Simulation summary

1. ordered Sr0.5Ca0.5Ni2Sn (P-6m2, #187), neutral Ca vacancy (V_{Ca}), 32 atoms per supercell: rev-vdW-DF2 DOS near EF (about ±0.4 eV) 0.690 states/eV per atom